DFT results

r2SCAN+rVV10 run on Sr3Sn2As4 (C2/c) finished: theoretical electronic band gap = 0.81 eV
r2SCAN+rVV10 run on tetragonal AgSn2Bi (P4/mmm, #123) finished: imaginary part of the dielectric constant due to interband transitions at 3 eV = 10, imaginary part of the dielectric constant due to interband transitions at 5 eV = 3.2
r²SCAN run on tetragonal Y2RuCuC (P4/mmm, #123) finished: bulk modulus = 118 GPa
r2SCAN+rVV10 run on tetragonal Sn5GeSb4 (I4/mmm, #139) finished: plasma frequency = 7.90 eV, Fermi-surface rms average of vF = 12.0 ×10⁵ m/s, resistivity–mean free path product (ρλ) = 10.3 ×10⁻¹⁶ Ω m², ωp,min = 7.84 eV, plasma frequency along the direction where it is highest = 8.03 eV, resistivity × MFP along the best axis = 10.0 ×10⁻¹⁶ Ω m²
r2SCAN+rVV10 run on Sr3AlSb3 (Cmce) finished: single-crystal elastic constant C44 = 20.1 GPa, single-crystal elastic constant C55 = 17.5 GPa, single-crystal elastic constant C66 = 19.4 GPa
r2SCAN+rVV10 run on rhombohedral PbAc2I2 (R-3m, #166) finished: normalized first moment of the occupied Ac 5f projected density of states about the VBM = -2.18 eV, 5p orbital population per I atom (occupied states) = 5.2, normalized first moment of the occupied I 5p projected density of states about the VBM = -3.59 eV
r2SCAN+U run on monoclinic Ag2FeTeO6 (P2_1/c, #14) finished: Ag atomic magnetic moment μ(Ag) = 0.24 Bohr magnetons
r²SCAN run on trigonal Sc3AsS2 (P-3m1, #164) finished: plasma frequency = 4.92 eV, Fermi-surface rms average of vF = 6.11 ×10⁵ m/s, resistivity–mean free path product (ρλ) = 13.2 ×10⁻¹⁶ Ω m², ωp,min = 4.60 eV, plasma frequency along the direction where it is highest = 5.07 eV, resistivity × MFP along the best axis = 12.4 ×10⁻¹⁶ Ω m²